Computed values

rev-vdW-DF2 run on Tl₂CN₂ (C2/m, No. 12) finished: magnetization M = 0.00 μB per atom
PBE run on TlBr (F4̄3m, No. 216) finished: magnetization M = 0.00 μB per atom